| Compound | Symmetry | Functional | Result |
|---|---|---|---|
| BaSiO3 | C2/c | DFT-r2SCAN | number of 5p electrons per barium atom in filled states 5.9; occupied Ba 5p band centre relative to the VBM -9.91 eV; number of 3p electrons per silicon atom in filled states 0.9; occupied Si 3p band centre relative to the VBM -3.79 eV; number of 2p electrons per oxygen atom in filled states 5.3; occupied O 2p band centre relative to the VBM -2.01 eV |
| triclinic LiCrV(PO$_4$)$_2$(OH)$_2$ | P1 | r2SCAN+U | electron effective mass along b 0.96 mₑ |
| monoclinic Hf$_2$Ti$_4$Al$_3$N$_3$ | C2/c | DFT-r2SCAN | theoretical electronic band gap 0.00 eV |
| monoclinic Y$_6$AsTe$_2$Se$_3$ | C2/m | r2SCAN+rVV10 | volume 25.6 Å³ per atom |
| KTl2ReCl8 | P2/m | DFT-HSE06 | theoretical band gap in one spin channel 1.99 eV |
| rhombohedral TlAsTe$_2$ | R3m | r2SCAN+rVV10 | average Tl Bader charge 0.41 e; average As Bader charge 0.27 e; average Te Bader charge -0.34 e |
| KMgHBr2 | P4/mmm | DFT-r2SCAN | first-neighbor distance r(Mg–H) 1.92 Å; first-neighbor distance r(Mg–Br) 2.75 Å; first-neighbor distance r(K–Br) 3.36 Å |
| tetragonal Cu$_2$CoGa | P4/mmm | DFT-r2SCAN | hyperbolic bandwidth 0.00 eV; mean interband ε″ (800–2500 nm) 17 |
| monoclinic Na$_2$Sc$_2$MoO$_6$ | C2/m | DFT-HSE06 | theoretical electronic band gap 1.70 eV |
| tetragonal Ca$_2$MgPd$_3$Sn$_4$ | P$\bar{4}$m2 | DFT-r2SCAN | modulus of rigidity 17.9 GPa; tensile modulus 49.7 GPa; Poisson coefficient 0.39; calculated density 6.51 g/cm^3; bulk modulus under hydrostatic loading 70.5 GPa; universal elastic anisotropy (A$_U$) 0.47 |
| AlAg2SbS4 | P1, No. 1 | DFT-r2SCAN | conduction-band density-of-states effective mass 1.6 mₑ; effective density of states for electrons at T = 300 K 5.1e+19 cm⁻³; energy separation between the two lowest conduction bands 0.62 eV; hole eff. mass 1.2 mₑ; effective hole mass for density of states calculations 2.0 mₑ; hole effective density of states (Nv) at 300 K 7.2e+19 cm⁻³ |
| monoclinic Zn$_2$GaAl$_3$ | C2/m | DFT-r2SCAN | first-neighbor distance r(Zn–Al) 2.79 Å; first-neighbor distance r(Ga–Al) 2.80 Å |
| tetragonal Cs$_4$TlI$_5$ | I4 | r2SCAN shifted to the HSE06 gap+SOC | refractive index n (λ → ∞) 1.81; electronic contribution to the dielectric constant 3.29; index of refraction at 589 nm 1.88; static electronic birefringence 0.004; Δn at 589 nm 0.000; V$_d$ 17 |
| trigonal Sr$_3$Au$_4$Zn$_2$In$_2$ | P$\bar{3}$m1 | DFT-r2SCAN | first-neighbor distance r(Au–Zn) 2.66 Å; first-neighbor distance r(Au–In) 2.76 Å; first-neighbor distance r(Sr–Au) 3.22 Å |
| NaNd(SO4)2 | P-1 | DFT-r2SCAN | mean Na Bader volume 9.1 Å3; mean Nd Bader volume 15.7 Å3; mean S Bader volume 3.4 Å3; mean O Bader volume 15.2 Å3 |
| orthorhombic Ca$_2$Ag$_3$Zn$_4$ | Fmmm | DFT-r2SCAN | smallest zinc–zinc separation d$_{min}$ 2.63 Å; smallest silver–silver separation d$_{min}$ 2.70 Å; first-neighbor distance r(Ca–Zn) 3.12 Å |
| orthorhombic La$_6$BO$_6$N$_3$ | Cmcm | r2SCAN+SOC | valence-band spin-splitting energy 0.00 meV; spin-splitting coefficient α$_{VB}$ 0.00 eV Å; magnitude of the conduction-band spin splitting 0.00 meV; spin-splitting parameter α of the conduction band 0.00 eV Å |
| tetragonal BaNi$_6$As$_2$ | P4/mmm | DFT-r2SCAN | first-neighbor distance r(Ni–As) 2.32 Å; smallest nickel–nickel separation d$_{min}$ 2.42 Å; first-neighbor distance r(Ba–As) 3.41 Å |
| rhombohedral Ca$_2$RhSi | R3m | r2SCAN+rVV10 | L* 79; a* coordinate in CIELAB color space 13; b* 10; chroma in the CIE L*a*b* colour space 16 |
| tetragonal HfRh$_4$Ga$_3$ | P4/mmm | DFT-r2SCAN | ε$_1$ at 633 nm 9.3; Im(ε) at 633 nm 16 |
| orthorhombic Zr$_2$B | Cmcm | DFT-r2SCAN | PDOS(E$_F$) of zirconium 4d orbitals per eV per atom of Zr 0.83; PDOS(E$_F$) of boron 2p orbitals per eV per atom of B 0.17 |
| CrPO4 | Pnma | r2SCAN+U | m*$_h$,a 2.2 mₑ; c-axis hole effective mass 3.6 mₑ; m$_h$* (∥ b) 5.9 mₑ |
| orthorhombic Fe$_4$IrAl$_5$ | Pmmm | DFT-r2SCAN | modulus of rigidity 89.3 GPa; tensile modulus 223 GPa; Poisson coefficient 0.25; calculated density 7.24 g/cm^3; bulk modulus under hydrostatic loading 141 GPa; universal elastic anisotropy (A$_U$) 2.3 |
| tetragonal Sc$_2$RhAg | P4/mmm | DFT-r2SCAN | PDOS(E$_F$) of scandium 3d orbitals per eV per atom of Sc 0.69; PDOS(E$_F$) of rhodium 4d orbitals per eV per atom of Rh 0.53; PDOS(E$_F$) of silver 4d orbitals per eV per atom of Ag 0.073 |
| Zr2Mn3Ni4 | C2/m | DFT-r2SCAN | volume 13.9 Å³ per atom |
| orthorhombic Sr$_2$PuO$_4$ | Pbam | r2SCAN shifted to the HSE06 gap | refractive index n (λ → ∞) 1.91; electronic contribution to the dielectric constant 3.66; index of refraction at 589 nm 1.95; static electronic birefringence 0.060; Δn at 589 nm 0.068; V$_d$ 35 |
| NbLi2RbS4 | I-42m, No. 121 | r2SCAN+rVV10 | conduction-band density-of-states effective mass 1.8 mₑ; effective density of states for electrons at T = 300 K 6.1e+19 cm⁻³; energy separation between the two lowest conduction bands 0.16 eV; hole eff. mass 2.0 mₑ; effective hole mass for density of states calculations 4.2 mₑ; hole effective density of states (Nv) at 300 K 2.2e+20 cm⁻³ |
| tetragonal Pd$_7$GaAs$_2$Te$_2$ | I4/mmm | DFT-r2SCAN | first-neighbor distance r(Pd–As) 2.44 Å; first-neighbor distance r(Pd–Te) 2.70 Å; first-neighbor distance r(Pd–Ga) 2.77 Å; smallest palladium–palladium separation d$_{min}$ 2.77 Å |
| tetragonal Rb$_2$Au(HF$_2$)F$_4$ | I4/mmm | DFT-HSE06 | theoretical electronic band gap 4.06 eV |
| orthorhombic MgPd$_2$As | Pnma | DFT-r2SCAN | optical reflectivity R at 450 nm 46 %; optical reflectivity R at 550 nm 44 %; optical reflectivity R at 633 nm 44 %; optical reflectivity R at 650 nm 44 % |
| tetragonal Ba$_2$Mg$_2$SnSi | P4mm | DFT-r2SCAN | λ at the reflectance dip 430 nm; R$_{min}$ at the reflectivity dip 44 % |
| Ga3TcMg2 | R-3m, No. 166 | DFT-r2SCAN | mean Mg Bader volume 6.5 Å3; mean Tc Bader volume 25.3 Å3; mean Ga Bader volume 20.7 Å3 |